Simulation summary

With PBE+D3(BJ), we obtain for CdSnS2 in R3m (+1.5% uniaxial strain along [1-100]) a mean transverse strain of -0.554 %. Calculations on a sheet of GeSe (+0.5% biaxial strain in its plane) with DFT (LDA) yield a calculated smallest direct gap of 0.887 eV. With DFT-PBEsol, we obtain for Ga4As3Sb in Cm (+1.5% biaxial strain in the (001) plane) a lattice constant a of 13.74 Å, a lattice constant b of 4.149 Å, a lattice constant c of 7.010 Å, a density of 5.290 g/cm³, a mean distance to the nearest neighbour of 2.485 Å and a shortest distance from As to its first shell of neighbours of 2.442 Å. Calculations on ZnK4AsP in #160 (-1.5% strain applied along the [11-20] axis) with MACE-MPA-0 (machine-learned potential) yield an energy relative to the unstrained cell of 0.613 meV/atom and a uniaxial stress, positive in tension of -0.366 GPa. With DFT-PBEsol, we obtain for δ-tungsten mononitride in #187 (same cell size and shape as WC) a lowest optical phonon at the zone centre (negative if imaginary) of 457.3 cm⁻¹. With DFT-PBEsol, we obtain for Li2TiWO6 in P4/m (on the lattice of Li2SnWO6) a mean distance to the nearest neighbour of 2.022 Å and a mean distance from the Ti site to its 6 nearest neighbours of 1.982 Å. With PBE+D3(BJ), we obtain for ordered MoS1.75Se0.25 in #156 an electron effective mass of 0.65 electron masses. With SCAN, we obtain for Pb2SnTiO6 in I4/m a calculated band gap of 2.6 eV. Calculations on Ni2H in #166 (uniaxial strain ∥ [0001]: +1%, transverse dimensions constant) with DFT (LDA) yield a calculated band gap of 0.0 eV. Calculations on sphalerite (zinc monosulfide) (under biaxial strain of -1% in the (111) plane) with Stillinger-Weber (force field) yield a lowest optical phonon at the zone centre (negative if imaginary) of 475.2 cm⁻¹. With DFT (LDA), we obtain for Cd3Se2Te in P3m1 (remark: doubtful: it includes the strain energy of another functional's geometry) a formation energy of -0.4 eV per atom. Calculations on GaReBe4 in #216 (+1% strain applied along the [111] axis) with DFT-PBEsol yield a volume of 10 Å³ per atom.